Compound, Space group, Theory, Resistivity times mean free path along worst axis [×10⁻¹⁶ Ω m²]
PdPt8Al2, No. 12, DFT (r2SCAN), 18.8
Ti3MoRh2, P4/mmm, DFT (r2SCAN), 20.9